{"compound": "Σ5 (310)[001] symmetric tilt coincidence-site-lattice boundary in CsCl-type RhAl with Cu occupying the Rh site", "system": "1 solute atom per 0.84 nm²", "method": "r²SCAN", "remark": "not checked against measurements", "solute binding energy at the most stable site relative to a substitutional site in bulk RhAl, negative if bound [eV]": -1.08}
{"compound": "substitutional Rh on Al sites at the RhAl(110)/O-terminated α-quartz SiO2(0001) coincidence interface", "system": "antisite areal density 1/1.25 nm⁻², 10:6 coincidence-site supercell, twisted by 0°, with 0.9% and -1.1% strain on SiO2", "method": "RPBE", "remark": "not checked against measurements; an idealized interface, with no sites tried inside the SiO2; the partner has distorted", "solute binding energy at the most stable site relative to a substitutional site in bulk RhAl, negative if bound [eV]": 0.51}